First-principles data

scalar-relativistic ωB97M-V gives an isolated pair of neutral Co and Nb atoms (lowest electronic state found, head-on collision, by centre-of-mass energy) (remark: not checked against measurements) a distance of closest approach at 1000 eV of 0.597 Å and a distance of closest approach at 3000 eV of 0.4172 Å.

scalar-relativistic CCSD(T) gives an isolated system of one neutral rhodium atom and one neutral barium atom (lowest-energy electronic solution found, head-on encounter, energy as E$_{CM}$) (remark: not checked against measurements) a distance of closest approach at 3 eV of 1.753 Å, a distance of closest approach at 10 eV of 1.625 Å, a distance of closest approach at 30 eV of 1.445 Å, a distance of closest approach at 100 eV of 1.207 Å and a distance of closest approach at 300 eV of 0.978 Å.

scalar-relativistic ωB97M-V predicts that an isolated pair of neutral Be and S atoms (lowest electronic state found, head-on collision, by centre-of-mass energy) (remark: not checked against measurements) has a distance of closest approach at 1 eV of 1.324 Å, a distance of closest approach at 3 eV of 1.265 Å, a distance of closest approach at 10 eV of 1.131 Å, a distance of closest approach at 30 eV of 0.923 Å, a distance of closest approach at 100 eV of 0.633 Å and a distance of closest approach at 300 eV of 0.4328 Å.

scalar-relativistic r2SCAN gives an isolated system of one neutral potassium atom and one neutral gallium atom (lowest-energy electronic solution found, head-on encounter, energy as E$_{CM}$) (remark: not checked against measurements) a distance of closest approach at 1 eV of 2.195 Å, a distance of closest approach at 3 eV of 1.937 Å, a distance of closest approach at 10 eV of 1.595 Å, a distance of closest approach at 30 eV of 1.294 Å, a distance of closest approach at 100 eV of 0.988 Å and a distance of closest approach at 300 eV of 0.730 Å.

scalar-relativistic MP2 gives an isolated pair of neutral As and La atoms (lowest electronic state found, head-on collision, by centre-of-mass energy) (remark: not checked against measurements) a distance of closest approach at 1000 eV of 0.677 Å and a distance of closest approach at 3000 eV of 0.4766 Å.

scalar-relativistic ωB97M-V predicts that an isolated system of one neutral barium atom and one neutral lutetium atom (lowest-energy electronic solution found, head-on encounter, energy as E$_{CM}$) (remark: not checked against measurements) has a distance of closest approach at 1 eV of 2.546 Å, a distance of closest approach at 3 eV of 2.252 Å, a distance of closest approach at 10 eV of 1.917 Å, a distance of closest approach at 30 eV of 1.601 Å, a distance of closest approach at 100 eV of 1.274 Å and a distance of closest approach at 300 eV of 1.002 Å.

scalar-relativistic CCSD(T) predicts that an isolated system of one neutral boron atom and one neutral technetium atom (lowest-energy electronic solution found, head-on encounter, energy as E$_{CM}$) (remark: not checked against measurements) has a distance of closest approach at 1000 eV of 0.3799 Å and a distance of closest approach at 3000 eV of 0.2384 Å.

scalar-relativistic PBE0 predicts that an isolated system of one neutral potassium atom and one neutral nickel atom (lowest-energy electronic solution found, head-on encounter, energy as E$_{CM}$) (remark: not checked against measurements) has a distance of closest approach at 1000 eV of 0.502 Å and a distance of closest approach at 3000 eV of 0.3347 Å.

scalar-relativistic r2SCAN predicts that an isolated system of one neutral titanium atom and one neutral strontium atom (lowest-energy electronic solution found, head-on encounter, energy as E$_{CM}$) (remark: not checked against measurements) has a distance of closest approach at 1000 eV of 0.566 Å and a distance of closest approach at 3000 eV of 0.3891 Å.

scalar-relativistic MP2 gives an isolated pair of neutral Ne and Tc atoms (lowest electronic state found, head-on collision, by centre-of-mass energy) (remark: not checked against measurements) a distance of closest approach at 1000 eV of 0.4764 Å and a distance of closest approach at 3000 eV of 0.3113 Å.

scalar-relativistic Hartree-Fock predicts that an isolated pair of neutral Sc and Os atoms (lowest electronic state found, head-on collision, by centre-of-mass energy) (remark: not checked against measurements; lacks spin-orbit coupling, which matters here) has a distance of closest approach at 3 eV of 1.837 Å, a distance of closest approach at 10 eV of 1.538 Å, a distance of closest approach at 30 eV of 1.310 Å and a distance of closest approach at 100 eV of 1.065 Å.

scalar-relativistic CCSD(T) gives an isolated pair of neutral He and Ba atoms (lowest electronic state found, head-on collision, by centre-of-mass energy) (remark: not checked against measurements) a distance of closest approach at 1000 eV of 0.2953 Å and a distance of closest approach at 3000 eV of 0.1715 Å.